First-principles data

According to harmonic transition-state theory on r2SCAN+rVV10//rev-vdW-DF2, CH2NH2_ad → CHNH2_ad + H_ad on TiSi2(021) (C49 phase, Si termination, axes b > c > a) (remark: the same calculation in rev-vdW-DF2 missed its lab check on barriers) has a log10 of the forward rate constant in s⁻¹ (200 °C) of -0.8, a log10 of the forward rate constant in s⁻¹ (300 °C) of 1.6, a log10 of the forward rate constant in s⁻¹ (400 °C) of 3.4 and a log10 of the backward rate constant in s⁻¹ (300 °C, per site at unit coverages) of 4.6.
At the harmonic transition-state theory on optB88-vdW//rev-vdW-DF2 level, the reaction SiH2F2* → SiHF2* + H* on Ni/Si-terminated NiSi(010) (axes b < a < c) (remark: the same calculation in rev-vdW-DF2 missed its lab check on barriers) shows a log10 of the forward rate constant in s⁻¹ (200 °C) of 11.9, a log10 of the forward rate constant in s⁻¹ (300 °C) of 12.2, a log10 of the forward rate constant in s⁻¹ (400 °C) of 12.4, a log10 of the backward rate constant in s⁻¹ (300 °C, per site at unit coverages) of 7.4 and a log10 of the reaction probability per collision from the gas (300 °C) of 0.0.